Calculated properties

Crystal, Space group, Functional, Result
RuRh5, P4/mmm, r2SCAN, ρ × λ (worst axis) 5.97 ×10⁻¹⁶ Ω m²
WNiPd4, C2/c, r2SCAN, ρ × λ (worst axis) 20.5 ×10⁻¹⁶ Ω m²; current spin polarization 4 %